First-principles data

According to rSCAN, NaRhSe2 in R-3m (remark: doubtful: it includes the strain energy of another functional's geometry) has a formation energy of -0.81 eV per atom.

At the DFT (PBEsol) level, Hg3Ca3As2Sb in P-62m shows a formation energy of -0.65 eV per atom.